{"compound": "OsAl", "space_group": "Pm-3m", "system": "La on Os's site", "method": "PBEsol on r2SCAN geometries", "remark": "not checked against measurements", "solution energy (against bulk La and bulk Os) [eV]": 2.78}